{"compound": "orthorhombic Cd2MgS3(100)", "space_group": "Pmn21", "system": "thickness t = 8.2 Å", "method": "WC", "remark": "doubtful: it includes the strain energy of another functional's geometry", "surface energy [J/m²]": 0.5}
{"compound": "cubic ordered Nb3Al0.5In0.5", "space_group": "Pm-3", "method": "WC", "remark": "doubtful: it includes the strain energy of another functional's geometry", "energy of mixing from Nb3Al and Nb3In in the Pm-3n structure [meV/atom]": -0.179}